hybrid DFT (HSE06) gives interstitial Ar (Ar_i) in Bi3SbTe6 (R-3m) (ordered alloy) (remark: the guest may have taken a host atom's site) a distance from the Ar atom to its nearest neighbour, Bi (charge +4) of 3.27 Å.